Calculated properties

Crystal, Symmetry, System, Theory, Remark, Result
monoclinic HfO2, P21/c, "F on O's site next to a vacancy of O, in its lowest form at each charge", HSE06, not checked against measurements, "lowest eigenvalue of the elastic dipole tensor in charge state +1, with the Fermi level at the VBM (positive for lattice expansion) -4.6 eV; intermediate principal value of the elastic dipole tensor (positive = expansive) for charge state +1, Fermi level at the VBM 0.3 eV; maximum eigenvalue of the elastic dipole tensor Pij for q = +1 and EF = E_VBM (positive = expansive) 1.9 eV"
monoclinic ZrO₂, P2₁/c, "substitutional As on the O site, in its lowest form at each charge", HSE06, not checked against measurements, "lowest eigenvalue of the elastic dipole tensor in charge state +1, with the Fermi level at the VBM (positive for lattice expansion) 11.4 eV; intermediate principal value of the elastic dipole tensor (positive = expansive) for charge state +1, Fermi level at the VBM 14.0 eV; maximum eigenvalue of the elastic dipole tensor Pij for q = +1 and EF = E_VBM (positive = expansive) 23.2 eV"
Ge, -, "Ni in an interstitial position, in the lowest form on its migration path", r2SCAN, this method missed its lab check, "algebraically smallest eigenvalue of Pij, the elastic dipole tensor, in the 0 charge state (positive if the crystal expands) 2.4 eV; P2 (q = 0), elastic dipole tensor eigenvalue with P1 ≤ P2 ≤ P3 (positive for expansion) 2.4 eV; P1 in the 0 charge state (elastic dipole principal values ordered P1 ≥ P2 ≥ P3, positive for dilatation of the crystal) 5.4 eV"
rutile GeO₂, -, "substitutional Cu on the Ge site, in its lowest form at each charge", DD-r2SCAN, the supercell may bias an open shell's anisotropy; not checked against measurements, "algebraically smallest eigenvalue of Pij, the elastic dipole tensor, in the 0 charge state (positive if the crystal expands) 2.4 eV; P2 (q = 0), elastic dipole tensor eigenvalue with P1 ≤ P2 ≤ P3 (positive for expansion) 5.4 eV; P1 in the 0 charge state (elastic dipole principal values ordered P1 ≥ P2 ≥ P3, positive for dilatation of the crystal) 8.6 eV"
sinoite (Si₂N₂O), -, "Ru in an interstitial position, in the lowest form on its migration path", HSE06, a rival form or path lies close; the supercell may bias an open shell's anisotropy; not checked against measurements, "lowest eigenvalue of the elastic dipole tensor in charge state +1, with the Fermi level at the VBM (positive for lattice expansion) -1.1 eV; intermediate principal value of the elastic dipole tensor (positive = expansive) for charge state +1, Fermi level at the VBM -0.6 eV; maximum eigenvalue of the elastic dipole tensor Pij for q = +1 and EF = E_VBM (positive = expansive) 1.0 eV"
wurtzite GaN, P63mc, "B on Ga's site next to P on N's site, in its lowest form at each charge", r2SCAN, not checked against measurements, "algebraically smallest eigenvalue of Pij, the elastic dipole tensor, in the 0 charge state (positive if the crystal expands) -0.5 eV; P2 (q = 0), elastic dipole tensor eigenvalue with P1 ≤ P2 ≤ P3 (positive for expansion) 0.7 eV; P1 in the 0 charge state (elastic dipole principal values ordered P1 ≥ P2 ≥ P3, positive for dilatation of the crystal) 5.3 eV"
BN, F-43m, "interstitial N, in its lowest form at each charge", HSE06, not checked against measurements, "lowest eigenvalue of the elastic dipole tensor in charge state +1, with the Fermi level at the VBM (positive for lattice expansion) 18.4 eV; intermediate principal value of the elastic dipole tensor (positive = expansive) for charge state +1, Fermi level at the VBM 18.4 eV; maximum eigenvalue of the elastic dipole tensor Pij for q = +1 and EF = E_VBM (positive = expansive) 41.2 eV"
monoclinic Ga1 In1 O4 Zn1, P2/m, "complex of a Zn-on-Ga antisite defect and substitutional W on the In site, with its cations ordered, in its lowest form at each charge", r2SCAN, the supercell may bias an open shell's anisotropy; not checked against measurements, "algebraically smallest eigenvalue of Pij, the elastic dipole tensor, in the 0 charge state (positive if the crystal expands) -0.9 eV; P2 (q = 0), elastic dipole tensor eigenvalue with P1 ≤ P2 ≤ P3 (positive for expansion) 0.3 eV; P1 in the 0 charge state (elastic dipole principal values ordered P1 ≥ P2 ≥ P3, positive for dilatation of the crystal) 1.3 eV"
cubic C, Fd3̄m, "Si–vacancy pair, in its lowest form at each charge", DD-r2SCAN, -, "lowest eigenvalue of the elastic dipole tensor in charge state -2, with the Fermi level at the VBM (positive for lattice expansion) -24.8 eV; intermediate principal value of the elastic dipole tensor (positive = expansive) for charge state -2, Fermi level at the VBM 26.2 eV; maximum eigenvalue of the elastic dipole tensor Pij for q = -2 and EF = E_VBM (positive = expansive) 26.2 eV"
Mg1 O1, -, "complex of a missing Mg atom and substitutional F on the O site, in its lowest form at each charge", DD-r2SCAN, the supercell may bias an open shell's anisotropy; not checked against measurements, "lowest eigenvalue of the elastic dipole tensor in charge state +1, with the Fermi level at the VBM (positive for lattice expansion) 1.9 eV; intermediate principal value of the elastic dipole tensor (positive = expansive) for charge state +1, Fermi level at the VBM 4.2 eV; maximum eigenvalue of the elastic dipole tensor Pij for q = +1 and EF = E_VBM (positive = expansive) 4.5 eV"
4H-SiC, -, "complex of substitutional O on the C site and substitutional N on the C site, in its lowest form at each charge", HSE06, not checked against measurements, "lowest eigenvalue of the elastic dipole tensor in charge state +1, with the Fermi level at the VBM (positive for lattice expansion) -14.9 eV; intermediate principal value of the elastic dipole tensor (positive = expansive) for charge state +1, Fermi level at the VBM -3.6 eV; maximum eigenvalue of the elastic dipole tensor Pij for q = +1 and EF = E_VBM (positive = expansive) 21.6 eV"
Al1 N1, -, "complex of H in an interstitial position and substitutional C on the N site, in its lowest form at each charge", DD-r2SCAN, not checked against measurements, "algebraically smallest eigenvalue of Pij, the elastic dipole tensor, in the 0 charge state (positive if the crystal expands) 2.9 eV; P2 (q = 0), elastic dipole tensor eigenvalue with P1 ≤ P2 ≤ P3 (positive for expansion) 8.3 eV; P1 in the 0 charge state (elastic dipole principal values ordered P1 ≥ P2 ≥ P3, positive for dilatation of the crystal) 8.5 eV"
HfZrO4, Pc, "Mg on Hf's site next to interstitial H, an ordered alloy, in its lowest form at each charge", r2SCAN, the pair may not be bound; not checked against measurements, "lowest eigenvalue of the elastic dipole tensor in charge state -3, with the Fermi level at the VBM (positive for lattice expansion) -0.7 eV; intermediate principal value of the elastic dipole tensor (positive = expansive) for charge state -3, Fermi level at the VBM 12.0 eV; maximum eigenvalue of the elastic dipole tensor Pij for q = -3 and EF = E_VBM (positive = expansive) 15.4 eV"
sphalerite (ZnS), -, "P in an interstitial position, in the lowest form on its migration path", PBEsol, a rival form or path lies close; not checked against measurements, "lowest eigenvalue of the elastic dipole tensor in charge state -1, with the Fermi level at the VBM (positive for lattice expansion) 5.1 eV; intermediate principal value of the elastic dipole tensor (positive = expansive) for charge state -1, Fermi level at the VBM 5.4 eV; maximum eigenvalue of the elastic dipole tensor Pij for q = -1 and EF = E_VBM (positive = expansive) 19.5 eV"
Si, -, "substitutional Zn atom, in its lowest form at each charge", DD-r2SCAN, the spin is unsure, "algebraically smallest eigenvalue of Pij, the elastic dipole tensor, in the 0 charge state (positive if the crystal expands) -1.1 eV; P2 (q = 0), elastic dipole tensor eigenvalue with P1 ≤ P2 ≤ P3 (positive for expansion) -1.1 eV; P1 in the 0 charge state (elastic dipole principal values ordered P1 ≥ P2 ≥ P3, positive for dilatation of the crystal) 7.0 eV"
hexagonal La₂O₃, -, "complex of a missing La atom and substitutional Zr on the La site, in the lowest form on its migration path", PBEsol, a rival form or path lies close; not checked against measurements, "lowest eigenvalue of the elastic dipole tensor in charge state -2, with the Fermi level at the VBM (positive for lattice expansion) -6.5 eV; intermediate principal value of the elastic dipole tensor (positive = expansive) for charge state -2, Fermi level at the VBM -0.2 eV; maximum eigenvalue of the elastic dipole tensor Pij for q = -2 and EF = E_VBM (positive = expansive) 0.2 eV"
θ-CuAl₂, -, substitutional Re on the Al site, RPBE, not checked against measurements, lowest eigenvalue of the elastic dipole tensor (positive for lattice expansion) -6.9 eV; intermediate principal elastic dipole component (sign convention: positive = expansive) -2.8 eV; largest eigenvalue of the defect force-dipole tensor (positive when the defect expands the lattice) -0.4 eV
C11b MoSi₂, -, substitutional Ti on the Mo site, r2SCAN, not checked against measurements, lowest eigenvalue of the elastic dipole tensor (positive for lattice expansion) -0.4 eV; intermediate principal elastic dipole component (sign convention: positive = expansive) -0.4 eV; largest eigenvalue of the defect force-dipole tensor (positive when the defect expands the lattice) 6.5 eV
rock-salt TiC, Fm3̄m, "F in an interstitial position, in the lowest form on its migration path", PBEsol, a rival form or path lies close; not checked against measurements, lowest eigenvalue of the elastic dipole tensor (positive for lattice expansion) 11.3 eV; intermediate principal elastic dipole component (sign convention: positive = expansive) 11.3 eV; largest eigenvalue of the defect force-dipole tensor (positive when the defect expands the lattice) 29.0 eV
zinc-blende InP, F-43m, "O on P's site next to a vacancy of In, in its lowest form at each charge", HSE06, -, "lowest eigenvalue of the elastic dipole tensor in charge state -1, with the Fermi level at the VBM (positive for lattice expansion) -16.5 eV; intermediate principal value of the elastic dipole tensor (positive = expansive) for charge state -1, Fermi level at the VBM -13.4 eV; maximum eigenvalue of the elastic dipole tensor Pij for q = -1 and EF = E_VBM (positive = expansive) -5.6 eV"
Rh, -, substitutional S atom, r2SCAN, the same calculation in PBEsol missed its lab check, lowest eigenvalue of the elastic dipole tensor (positive for lattice expansion) 3.1 eV; intermediate principal elastic dipole component (sign convention: positive = expansive) 3.1 eV; largest eigenvalue of the defect force-dipole tensor (positive when the defect expands the lattice) 5.4 eV
zinc-blende SiGe, -, "complex of a missing Si atom and substitutional P on the Ge site, an ordered alloy, in its lowest form at each charge", HSE06, not checked against measurements, "lowest eigenvalue of the elastic dipole tensor in charge state +1, with the Fermi level at the VBM (positive for lattice expansion) -14.2 eV; intermediate principal value of the elastic dipole tensor (positive = expansive) for charge state +1, Fermi level at the VBM -13.1 eV; maximum eigenvalue of the elastic dipole tensor Pij for q = +1 and EF = E_VBM (positive = expansive) 5.4 eV"
bixbyite In₂O₃, Ia3̄, "complex of substitutional C on the O site and substitutional Al on the In site, in its lowest form at each charge", HSE06, not checked against measurements, "lowest eigenvalue of the elastic dipole tensor in charge state +2, with the Fermi level at the VBM (positive for lattice expansion) 2.8 eV; intermediate principal value of the elastic dipole tensor (positive = expansive) for charge state +2, Fermi level at the VBM 10.4 eV; maximum eigenvalue of the elastic dipole tensor Pij for q = +2 and EF = E_VBM (positive = expansive) 19.3 eV"
C54 TiSi2, Fddd, "vanadium (V, which isn't a vacancy) on Ti's site next to a vacancy of Ti, in the lowest form on its migration path", r2SCAN, a rival form or path lies close; not checked against measurements, lowest eigenvalue of the elastic dipole tensor (positive for lattice expansion) -10.6 eV; intermediate principal elastic dipole component (sign convention: positive = expansive) -7.5 eV; largest eigenvalue of the defect force-dipole tensor (positive when the defect expands the lattice) -5.2 eV
rutile SnO₂, P4₂/mnm, "substitutional Ga on the Sn site, in its lowest form at each charge", HSE06, not checked against measurements, "lowest eigenvalue of the elastic dipole tensor in charge state -1, with the Fermi level at the VBM (positive for lattice expansion) -7.8 eV; intermediate principal value of the elastic dipole tensor (positive = expansive) for charge state -1, Fermi level at the VBM -5.4 eV; maximum eigenvalue of the elastic dipole tensor Pij for q = -1 and EF = E_VBM (positive = expansive) -3.4 eV"
Au, -, "Al–vacancy pair, in the lowest form on its migration path", RPBE, a rival form or path lies close; the same calculation in PBEsol missed its lab check, lowest eigenvalue of the elastic dipole tensor (positive for lattice expansion) -8.4 eV; intermediate principal elastic dipole component (sign convention: positive = expansive) -7.9 eV; largest eigenvalue of the defect force-dipole tensor (positive when the defect expands the lattice) -7.9 eV
alpha-Al₂O₃, R3̄c, "complex of a missing O atom and substitutional Cl on the O site, in its lowest form at each charge", r2SCAN, the supercell may bias an open shell's anisotropy; not checked against measurements, "algebraically smallest eigenvalue of Pij, the elastic dipole tensor, in the 0 charge state (positive if the crystal expands) 16.3 eV; P2 (q = 0), elastic dipole tensor eigenvalue with P1 ≤ P2 ≤ P3 (positive for expansion) 24.4 eV; P1 in the 0 charge state (elastic dipole principal values ordered P1 ≥ P2 ≥ P3, positive for dilatation of the crystal) 26.0 eV"
β-Si₃N₄, P6₃/m, "complex of a missing N atom and substitutional B on the Si site, in its lowest form at each charge", HSE06, not checked against measurements, "lowest eigenvalue of the elastic dipole tensor in charge state +2, with the Fermi level at the VBM (positive for lattice expansion) -15.1 eV; intermediate principal value of the elastic dipole tensor (positive = expansive) for charge state +2, Fermi level at the VBM 3.0 eV; maximum eigenvalue of the elastic dipole tensor Pij for q = +2 and EF = E_VBM (positive = expansive) 10.2 eV"
Al1 As1, -, "missing Al atom, in its lowest form at each charge", HSE06, the same atoms are lower as another defect; the spin is unsure; not checked against measurements, "lowest eigenvalue of the elastic dipole tensor in charge state +1, with the Fermi level at the VBM (positive for lattice expansion) 1.4 eV; intermediate principal value of the elastic dipole tensor (positive = expansive) for charge state +1, Fermi level at the VBM 3.2 eV; maximum eigenvalue of the elastic dipole tensor Pij for q = +1 and EF = E_VBM (positive = expansive) 3.2 eV"
wurtzite ZnO, P63mc, "Hf on Zn's site, in its lowest form at each charge", HSE06, not checked against measurements, "lowest eigenvalue of the elastic dipole tensor in charge state +2, with the Fermi level at the VBM (positive for lattice expansion) 7.7 eV; intermediate principal value of the elastic dipole tensor (positive = expansive) for charge state +2, Fermi level at the VBM 13.0 eV; maximum eigenvalue of the elastic dipole tensor Pij for q = +2 and EF = E_VBM (positive = expansive) 13.0 eV"
zinc-blende GaP, F-43m, "Co on Ga's site, in its lowest form at each charge", r2SCAN, not checked against measurements, "algebraically smallest eigenvalue of Pij, the elastic dipole tensor, in the 0 charge state (positive if the crystal expands) -7.0 eV; P2 (q = 0), elastic dipole tensor eigenvalue with P1 ≤ P2 ≤ P3 (positive for expansion) -2.0 eV; P1 in the 0 charge state (elastic dipole principal values ordered P1 ≥ P2 ≥ P3, positive for dilatation of the crystal) -2.0 eV"
CuAu-type InGaAs₂, -, "Zn in an interstitial position, an ordered alloy, in the lowest form on its migration path", r2SCAN, a rival form or path lies close; not checked against measurements, "lowest eigenvalue of the elastic dipole tensor in charge state +2, with the Fermi level at the VBM (positive for lattice expansion) 5.1 eV; intermediate principal value of the elastic dipole tensor (positive = expansive) for charge state +2, Fermi level at the VBM 9.4 eV; maximum eigenvalue of the elastic dipole tensor Pij for q = +2 and EF = E_VBM (positive = expansive) 9.4 eV"